Task: estimate the r2SCAN+rVV10//rev-vdW-DF2 result for NH2N adsorbed on the Ru(10-11) surface (remark: the same calculation in rev-vdW-DF2 missed its lab check).
Answer: E_form using NH3 gas and H2 gas as references 0.52 eV

Q: What does RPBE//rev-vdW-DF2 give for adsorbed cyclo-C(CHC)CCCHCH on the (111) surface of iridium (remark: the same calculation in rev-vdW-DF2 missed its lab check)?
A: The E_form using CH4 gas and H2 gas as references is 10.19 eV.